With r²SCAN on HSE06 geometries, we obtain for the S–Ta complex (S_O–Ta_Hf) in m-hafnium oxide (charge 0, spin 1/2, on the O site with 3 Hf at a mean 2.08 Å, about C1 symmetry, nucleus: O with 1 Ta at 2.11 Å and 3 Hf at 2.14 to 2.25 Å, 2.11 Å from the atom with the most spin) (remark: in a test radical the isotropic part was over 25% off the all-electron value) an isotropic ¹⁷O hyperfine coupling a of -5.55 MHz and an axial ¹⁷O hyperfine coupling b (A∥ = a + 2b) of -6.51 MHz.